Computed values

Crystal & Space group & Functional & Near-Fermi-level density of states (DOS, window half-width ≈ 0.2 eV) [states/eV per atom] \\
\hline
Hf3Au5 & P4/mmm & WC & 0.535 \\